monocation [Ce(C4H4O4)(H2O)8]⁺ in water solution, capped square antiprismatic, doublet, ligand bound by 1 carboxyl O; ligand, in any protonation state: succinate
functional: ωB97M-V/SMD//B3LYP-D4 with no outer waters
intrinsic atomic orbital charge on Ce: 1.45 e
intrinsic atomic orbital charge on the succinate ligand: -1.40 e
mean intrinsic atomic orbital charge per water ligand: 0.12 e
intrinsic atomic orbital charge on the most positive H: 0.427 e
spin population on Ce: 1.01

aqueous [Ce(HPO4)(H2PO4)(H2O)4] complex, distorted pentagonal bipyramidal, doublet, ligand bound by 3 phosphoryl O, protonated at phosphoryl O ×3; ligand, in any protonation state: phosphate
functional: ωB97M-V/SMD//B3LYP-D4 with no outer waters
intrinsic atomic orbital charge on Ce: 1.51 e
intrinsic atomic orbital charge on the H2PO4 ligand: -0.87 e
intrinsic atomic orbital charge on the HPO4 ligand: -1.29 e
mean intrinsic atomic orbital charge per water ligand: 0.16 e
intrinsic atomic orbital charge on the most positive H: 0.432 e
spin population on Ce: 1.01